Formula & Theory & Remark & Calculated optical gap E_opt from Tauc extrapolation [eV] & Index of refraction at 633 nm \\
\hline
In11.1Mg11.1Sn8.9W5.9O63.1 glass & r2SCAN with HSE06's shift & a learned potential made the glass & 3.56 & 1.991 \\